DFT results

Compound & Space group & Case & Theory & Remark & Result \\
\hline
a shorted capacitor of wurtzite Al0.75Sc0.25N (0001) between B-ended TiB2(0001) electrodes & - & 8 cation planes thick, ordered alloy with zigzag chains of the rarer cation, AlB2-type TiB2 strained to fit the film, abrupt single-domain model & r²SCAN+rVV10 & not checked against measurements & min. principal electrode strain for lattice matching to the film (tensile > 0) 6.1 %; higher principal misfit strain in the electrode fitted to the film (+ tensile, − compressive) 6.8 % \\
cubic cobalt monosilicide (CoSi) & P2$_{1}$3 & C randomly substituted for Si, c = 6.2/100 per lattice site, or 12% relative to Si sites only & DFT-PBEsol & - & root mean square deviation (RMSD) of atomic positions from the lattice sites 0.17 Å; largest principal strain against the perfect crystal at equal volume (in any cell, uncertain by up to 2 points) 0.8 % \\
the gas-phase dissociative electron attachment e⁻ + Pt(MeCp)Me2 → Pt(MeCp)Me + CH3⁻ & - & - & ωB97M-V//ωB97X-D3(BJ) & not checked against measurements; a ground state's spin is unsure & thermodynamic threshold energy at 0 K 2.53 eV \\
the aqueous cleavage of the Si-N bond of Si(NHSiH3)3-NH2 (a cluster model of silicon nitride) by F⁻ & - & 3 further explicit waters, etchant at 1 mol/L, associative path & ωB97M-V/C-PCM//B3LYP-D4 & this method missed its lab check & free energy of the pre-reaction complex with respect to the isolated reactants at 25 °C 35.8 kJ/mol; activation free energy from the separated reactants to the first transition state (Si–F bond formation) at 25 °C 56.5 kJ/mol; G$_{rel}$ of the 1st intermediate (adduct, T = 25 °C, referenced to separated reactants) 43.1 kJ/mol; Gibbs energy ΔG of the 2nd intermediate (addition complex) relative to the infinitely separated reactants at 25 °C 36.3 kJ/mol; Gibbs free energy change from the isolated reactants to transition state 3 (silicon–nitrogen bond scission) at 25 °C 63.5 kJ/mol; relative free energy of the product complex (PC) at 25 °C, with the sum of the isolated reactants set to zero -21.0 kJ/mol \\